Relaxed structures from a DFT study of the reaction SiH3Cl* → SiH3* + Cl* on Si-terminated NbSi2(10-12) precovered with 7.8 CH3 per nm²

They can include metastable forms and reference structures, such as a clean host or a free molecule. Learned potentials proposed many of the starting structures, and made any amorphous part.

A slab (C12H36Nb27Si60), relaxed in rev-vdW-DF2 with the first 45 atoms held:
135
Lattice="14.3393 0 0 -4.658 10.7008 0 0 0 25" pbc="T T F"
Si 10.837 1.617 6
Si 6.56 2.243 6.037
Si -0.275 5.184 6
Si 9.787 5.81 6.037
Si 2.952 8.751 6
Si -1.325 9.377 6.037
Si 13.782 0.504 6.487
Si 2.67 4.071 6.487
Si 5.897 7.638 6.487
Nb 8.364 0.541 6.881
Si 4.105 1.081 6.863
Nb 11.592 4.108 6.881
Si 7.332 4.648 6.863
Nb 0.479 7.674 6.881
Si 10.559 8.215 6.863
Nb 0.284 2.986 7.313
Nb 3.511 6.553 7.313
Nb 6.738 10.12 7.313
Nb 1.702 0.082 7.744
Nb 4.929 3.648 7.744
Nb 8.156 7.215 7.744
Si 9.119 3.031 7.763
Si -1.993 6.598 7.763
Si 1.234 10.165 7.763
Si 12.238 1.901 8.138
Si 1.126 5.468 8.138
Si 4.353 9.035 8.138
Si 6.803 2.023 8.588
Si 2.526 2.649 8.626
Si 10.03 5.59 8.588
Si 5.753 6.216 8.626
Si -1.082 9.157 8.588
Si 8.981 9.783 8.626
Si 9.748 0.911 9.076
Si -1.364 4.478 9.076
Si 1.863 8.045 9.076
Nb 4.331 0.947 9.47
Si 0.071 1.487 9.451
Nb 7.558 4.514 9.47
Si 3.298 5.054 9.451
Nb 10.785 8.081 9.47
Si 6.525 8.621 9.451
Nb 10.589 3.393 9.901
Nb -0.523 6.96 9.901
Nb 2.704 10.526 9.901
Nb 12.02 0.487 10.318
Si 5.067 3.438 10.306
Si 8.32 7.025 10.329
Nb 4.128 7.629 10.272
Si -2.796 10.578 10.323
Nb 0.898 4.074 10.383
Si 8.205 2.273 10.698
Si 11.422 5.864 10.676
Si 0.331 9.437 10.714
Si 1.756 6.66 11.092
Si 9.2 9.553 11.244
Si 2.66 2.449 11.308
Si 12.851 3.068 11.282
Si 5.989 6.025 11.288
Si 4.944 10.222 11.268
Si 5.653 1.344 11.735
Si 8.906 4.93 11.741
Si -2.134 8.466 11.74
Nb 0.259 1.297 11.974
Nb 3.579 5.017 11.982
Si -0.761 5.447 12.044
Nb 6.759 8.542 11.991
Si 2.619 8.998 12.071
Si 10.394 1.921 12.158
Nb 3.35 0.186 12.41
Nb 6.538 3.751 12.392
Nb 9.831 7.333 12.408
Nb 11.18 4.451 12.825
Si 4.48 7.569 12.827
Nb 0.186 7.881 12.844
Nb 7.885 0.865 12.859
Si 12.138 0.425 12.957
Si 4.13 2.789 13.178
Si -3.63 9.838 13.176
Si 1.308 5.077 13.255
Si 7.422 6.374 13.291
Si 8.847 3.25 13.531
Si -2.18 6.741 13.531
Si 1.05 10.225 13.473
Si 2.492 7.11 13.972
Si -0.547 1.691 14.344
H -1.446 4.019 14.251
Si 6.234 9.538 14.332
H 3.766 10.003 14.281
H 11.587 2.736 14.483
H 6.226 3.149 14.476
H 9.524 7.786 14.468
H 3.158 0.746 14.578
C 7.23 2.639 14.59
C 9.95 8.835 14.629
H 9.414 0.843 14.656
H 6.903 1.564 14.686
C 3.604 1.776 14.73
C 12.575 3.101 14.806
C 4.63 10.455 14.836
H 10.558 4.823 14.947
H -0.162 7.867 14.944
H 0.995 3.321 15.007
C 9.663 4.16 15.044
C 1.065 4.418 15.046
C -1.213 7.431 15.049
H 9.072 9.402 14.952
C 6.856 6.066 15.117
H 5.852 6.502 15.222
H 2.808 2.318 15.262
H 4.455 1.615 15.411
H 8.898 4.835 15.442
H 6.788 5.016 15.42
H -1.766 8.243 15.539
H -3.702 8.716 15.477
H 7.592 2.925 15.587
H 1.972 4.665 15.616
H 0.19 4.814 15.577
H 9.925 3.405 15.802
H -1.062 6.607 15.763
H 7.528 6.583 15.819
H 12.51 3.383 15.869
C 2.841 7.159 15.854
H 4.369 10.348 15.901
H 0.762 0.338 16.077
C -0.094 1.026 16.083
H 3.636 6.454 16.143
H 3.168 8.177 16.118
C 6.827 9.183 16.117
H 7.789 8.678 16.243
H 1.937 6.932 16.439
H 13.403 0.538 16.595
H 6.049 8.561 16.59
H 0.185 1.904 16.689
H 6.852 10.137 16.668
